{"compound": "elementary step CH3NH2* → CH3* + NH2* over Mo/Si-terminated MoSi2(110) (tetragonal phase)", "method": "harmonic transition-state theory on optB88-vdW//rev-vdW-DF2", "remark": "the same calculation in rev-vdW-DF2 missed its lab check on barriers", "base-10 logarithm of the forward reaction rate constant in s⁻¹ at 200 °C": -10.0, "base-10 logarithm of the forward reaction rate constant in s⁻¹ at 300 °C": -5.9, "base-10 logarithm of the forward reaction rate constant in s⁻¹ at 400 °C": -3.0, "base-10 logarithm of the per-site reverse rate constant in s⁻¹ at 300 °C and unit coverages": -7.3, "log10 of the reactive sticking coefficient at 300 °C": -11.2}
{"compound": "NiCl* + H* → Ni* + HCl* step on the Al-terminated (100) facet of NiAl", "method": "harmonic transition-state theory on rev-vdW-DF2", "remark": "this method missed its lab check on barriers; freeing the products takes more than this barrier; the path's real top is probably higher; only an estimate, as no saddle converged; a reactant or product has no intact minimum", "base-10 logarithm of the per-site forward rate constant in s⁻¹ at 200 °C and unit coverages": -10.5, "base-10 logarithm of the per-site forward rate constant in s⁻¹ at 300 °C and unit coverages": -6.2, "base-10 logarithm of the per-site forward rate constant in s⁻¹ at 400 °C and unit coverages": -3.2}
{"compound": "Ir(hfac)(CO)2* → Ir(CF3C(O)CC(CF3)O)(CO)2* + H* on Ir(111) at 5.6 NH per nm² precoverage", "system": "1.61 nm² cell, hfac: hexafluoroacetylacetonate", "method": "harmonic transition-state theory on rev-vdW-DF2", "remark": "this method missed its lab check on clean surfaces' barriers; the layer rearranges into a lower form than its reference; the layer has a lower arrangement that the search missed; the barrier may be too high, as the path starts above the reactants' lowest state; counts from the reactant's rearranged layer; the top may be too high, as its layer is in a higher form than the reactant's; the search may have missed a lower arrangement of the layer; may be too fast, as any rise to the separated fragments isn't counted", "base-10 logarithm of the forward reaction rate constant in s⁻¹ at 200 °C": -6.4, "base-10 logarithm of the forward reaction rate constant in s⁻¹ at 300 °C": -3.0, "base-10 logarithm of the forward reaction rate constant in s⁻¹ at 400 °C": -0.7}
{"compound": "surface reaction CH3CH(CH3)OH_ads → CH3CH(CH2)OH_ads + H_ads on Mo(110) with 2.9 × 10¹⁴ cm⁻² of preadsorbed (CH3)3CN", "system": "1.75 nm² cell", "method": "harmonic transition-state theory on optB88-vdW//rev-vdW-DF2", "remark": "the same calculation in rev-vdW-DF2 missed its lab check on clean surfaces' barriers; may be too fast, as any rise to the separated fragments isn't counted", "base-10 logarithm of the forward reaction rate constant in s⁻¹ at 200 °C": 3.8, "base-10 logarithm of the forward reaction rate constant in s⁻¹ at 300 °C": 5.2, "base-10 logarithm of the forward reaction rate constant in s⁻¹ at 400 °C": 6.2, "base-10 logarithm of the reaction probability per incident gas molecule at 300 °C, if not blocked by the layer": -6.7}
{"compound": "CoCl2* + Si* → CoCl* + SiCl* on Si-terminated CoSi2(111) with a Si precoverage of 16.1 per nm²", "system": "1.12 nm² cell", "method": "harmonic transition-state theory on r²SCAN+rVV10//rev-vdW-DF2", "remark": "the same calculation in rev-vdW-DF2 missed its lab check on clean surfaces' barriers; it may split as it lands; the barrier may be too low, as DFT didn't follow the whole path; DFT didn't follow the whole path", "base-10 logarithm of the per-site forward rate constant in s⁻¹ at 200 °C and unit coverages": 7.5, "base-10 logarithm of the per-site forward rate constant in s⁻¹ at 300 °C and unit coverages": 8.5, "base-10 logarithm of the per-site forward rate constant in s⁻¹ at 400 °C and unit coverages": 9.1}
{"compound": "cleavage of Al(C2H5)3Cl* into Al(C2H5)3* and Cl* on the Al/Cu-terminated (101) surface of θ-phase CuAl2", "method": "harmonic transition-state theory on r²SCAN+rVV10//rev-vdW-DF2", "remark": "the same calculation in rev-vdW-DF2 missed its lab check on barriers; only an estimate, as no saddle converged", "base-10 logarithm of the forward reaction rate constant in s⁻¹ at 200 °C": 9.5, "base-10 logarithm of the forward reaction rate constant in s⁻¹ at 300 °C": 10.0, "base-10 logarithm of the forward reaction rate constant in s⁻¹ at 400 °C": 10.4, "base-10 logarithm of the per-site reverse rate constant in s⁻¹ at 300 °C and unit coverages": 5.3}
{"compound": "reaction Al(C2H5)3* → Al(C2H5)2* + C2H5* on Al-terminated RuAl(100) precovered with 1.9 chd per nm²", "system": "1.61 nm² cell, chd: 1,3-cyclohexadiene", "method": "harmonic transition-state theory on optB88-vdW//rev-vdW-DF2", "remark": "the same calculation in rev-vdW-DF2 missed its lab check on clean surfaces' barriers; the barrier may be too high, as the path starts above the reactants' lowest state; may be too fast, as any rise to the separated fragments isn't counted", "base-10 logarithm of the forward reaction rate constant in s⁻¹ at 200 °C": 4.7, "base-10 logarithm of the forward reaction rate constant in s⁻¹ at 300 °C": 6.3, "base-10 logarithm of the forward reaction rate constant in s⁻¹ at 400 °C": 7.5, "base-10 logarithm of the reaction probability per incident gas molecule at 300 °C, if not blocked by the layer": 0.0}
{"compound": "reaction RhCp(CO)2* → Rh(cyclo[CCHCHCHCH])(CO)2* + H* on Rh(211) precovered with 7.9 NH per nm²", "system": "1.78 nm² cell", "method": "harmonic transition-state theory on rev-vdW-DF2", "remark": "this method missed its lab check on clean surfaces' barriers; an adsorbate's ring lies on the surface, and has nearly left its metal; the barrier may be too low, as DFT didn't follow the whole path; DFT didn't follow the whole path; the saddle is mainly another motion than the bond's breaking; may be too fast, as any rise to the separated fragments isn't counted", "base-10 logarithm of the forward reaction rate constant in s⁻¹ at 200 °C": 3.2, "base-10 logarithm of the forward reaction rate constant in s⁻¹ at 300 °C": 4.8, "base-10 logarithm of the forward reaction rate constant in s⁻¹ at 400 °C": 6.0}
{"compound": "the reaction Al(C2H5)I* → AlI* + C2H5* on Al/Cu-terminated η2-CuAl(001) (axes b < c < a)", "method": "harmonic transition-state theory on r²SCAN+rVV10//rev-vdW-DF2", "remark": "the same calculation in rev-vdW-DF2 missed its lab check on barriers", "base-10 logarithm of the forward reaction rate constant in s⁻¹ at 200 °C": 4.9, "base-10 logarithm of the forward reaction rate constant in s⁻¹ at 300 °C": 6.1, "base-10 logarithm of the forward reaction rate constant in s⁻¹ at 400 °C": 7.0, "base-10 logarithm of the per-site reverse rate constant in s⁻¹ at 300 °C and unit coverages": 6.0}
{"compound": "elementary step OH* → H* + O* on the Si-terminated Mo3Si(110) surface bearing 11.8 pre-adsorbed O per nm²", "system": "1.35 nm² cell", "method": "harmonic transition-state theory on rev-vdW-DF2", "remark": "this method missed its lab check on clean surfaces' barriers; the surface itself rearranges; the layer has a lower arrangement that the search missed; the layer rearranges into a higher form than its reference, and a lower one may exist", "base-10 logarithm of the forward reaction rate constant in s⁻¹ at 200 °C": -1.3, "base-10 logarithm of the forward reaction rate constant in s⁻¹ at 300 °C": 1.1, "base-10 logarithm of the forward reaction rate constant in s⁻¹ at 400 °C": 2.8}
{"compound": "the reaction CH3CHCH2* → CH2CHCH2* + H* on Si-terminated IrSi(011) (axes b < a < c) precovered with 15.3 Si per nm²", "system": "1.57 nm² cell", "method": "harmonic transition-state theory on optB88-vdW//rev-vdW-DF2", "remark": "the same calculation in rev-vdW-DF2 missed its lab check on clean surfaces' barriers; the surface itself rearranges; the barrier may be too high, as the path starts above the reactants' lowest state; the layer is metastable", "base-10 logarithm of the forward reaction rate constant in s⁻¹ at 200 °C": -2.4, "base-10 logarithm of the forward reaction rate constant in s⁻¹ at 300 °C": 0.4, "base-10 logarithm of the forward reaction rate constant in s⁻¹ at 400 °C": 2.3}
{"compound": "surface reaction SiH4(ads) → SiH3(ads) + H(ads) on Co/Si-terminated CoSi(100) initially covered with CH2CHCH2 at 3.4 per nm²", "system": "1.17 nm² cell", "method": "harmonic transition-state theory on optB88-vdW//rev-vdW-DF2", "remark": "the same calculation in rev-vdW-DF2 missed its lab check on clean surfaces' barriers; the layer rearranges into a higher form than its reference, and a lower one may exist; it may split as it lands", "base-10 logarithm of the forward reaction rate constant in s⁻¹ at 200 °C": 11.8, "base-10 logarithm of the forward reaction rate constant in s⁻¹ at 300 °C": 12.0, "base-10 logarithm of the forward reaction rate constant in s⁻¹ at 400 °C": 12.2}
{"compound": "the reaction AlH2(CH3)* → AlH2* + CH3* on Al-terminated D023-ZrAl3(110)", "method": "harmonic transition-state theory on r²SCAN+rVV10//rev-vdW-DF2", "remark": "the same calculation in rev-vdW-DF2 missed its lab check on barriers", "base-10 logarithm of the forward reaction rate constant in s⁻¹ at 200 °C": 6.7, "base-10 logarithm of the forward reaction rate constant in s⁻¹ at 300 °C": 7.7, "base-10 logarithm of the forward reaction rate constant in s⁻¹ at 400 °C": 8.5, "base-10 logarithm of the per-site reverse rate constant in s⁻¹ at 300 °C and unit coverages": 12.4, "log10 of the reactive sticking coefficient at 300 °C": 0.0}
{"compound": "reaction Ti(N(CH3)2)2Cl2* + Si* → Ti(N(CH3)2)2Cl* + SiCl* on Si/Ti-terminated C54-TiSi2(131) (axes a < b < c)", "method": "harmonic transition-state theory on r²SCAN+rVV10//rev-vdW-DF2", "remark": "the same calculation in rev-vdW-DF2 missed its lab check on barriers; the saddle has no imaginary mode on a rigid slab; the barrier may be too low, as DFT didn't follow the whole path", "base-10 logarithm of the per-site forward rate constant in s⁻¹ at 200 °C and unit coverages": -0.8, "base-10 logarithm of the per-site forward rate constant in s⁻¹ at 300 °C and unit coverages": 1.8, "base-10 logarithm of the per-site forward rate constant in s⁻¹ at 400 °C and unit coverages": 3.7, "base-10 logarithm of the per-site reverse rate constant in s⁻¹ at 300 °C and unit coverages": 0.9}
{"compound": "surface reaction (CH3)3CNH2_ads → CH3C(CH2)(CH3)NH2_ads + H_ads on Ru(0001) with 2.0 × 10¹⁴ cm⁻² of preadsorbed CH2CHCHCH2", "system": "1.02 nm² cell", "method": "harmonic transition-state theory on rev-vdW-DF2", "remark": "this method missed its lab check on clean surfaces' barriers; may be too fast, as any rise to the separated fragments isn't counted", "base-10 logarithm of the forward reaction rate constant in s⁻¹ at 200 °C": 6.0, "base-10 logarithm of the forward reaction rate constant in s⁻¹ at 300 °C": 7.1, "base-10 logarithm of the forward reaction rate constant in s⁻¹ at 400 °C": 7.9}
{"compound": "the reaction Ti(CH3)Cp2* → Ti(CH3)(Cp)* + (Cp)* on Si-terminated TiSi(210) (axes b < c < a)", "method": "harmonic transition-state theory on RPBE//rev-vdW-DF2", "remark": "the barrier may be too low, as DFT didn't follow the whole path", "base-10 logarithm of the forward reaction rate constant in s⁻¹ at 200 °C": 7.4, "base-10 logarithm of the forward reaction rate constant in s⁻¹ at 300 °C": 8.4, "base-10 logarithm of the forward reaction rate constant in s⁻¹ at 400 °C": 9.1, "base-10 logarithm of the per-site reverse rate constant in s⁻¹ at 300 °C and unit coverages": 1.1}